AlCaIn (P-6m2, no. 187); r²SCAN; Im ε<sub>inter</sub> at ħω = 0.5 eV: 41; Im ε<sub>inter</sub> at ħω = 0.75 eV: 8.4; Im ε<sub>inter</sub> at ħω = 1 eV: 4.1; Im ε<sub>inter</sub> at ħω = 1.25 eV: 6.3; Im ε<sub>inter</sub> at ħω = 1.5 eV: 16; Im ε<sub>inter</sub> at ħω = 2 eV: 25
Sr2Cu2AsP (P-6m2); r²SCAN; Im ε<sub>inter</sub> at ħω = 0.5 eV: 0.02; Im ε<sub>inter</sub> at ħω = 0.75 eV: 0.09; Im ε<sub>inter</sub> at ħω = 1 eV: 0.21; Im ε<sub>inter</sub> at ħω = 1.25 eV: 0.35; Im ε<sub>inter</sub> at ħω = 1.5 eV: 1.1; Im ε<sub>inter</sub> at ħω = 2 eV: 9.4
Cu<sub>2</sub>PdSc<sub>4</sub>Zn (R-3m, no. 166); r²SCAN; Im ε<sub>inter</sub> at ħω = 3 eV: 7.9; Im ε<sub>inter</sub> at ħω = 5 eV: 9.7
La6SbAs3Se2 (C2/m); r2SCAN+rVV10; Im ε<sub>inter</sub> at ħω = 3 eV: 7.0; Im ε<sub>inter</sub> at ħω = 5 eV: 7.7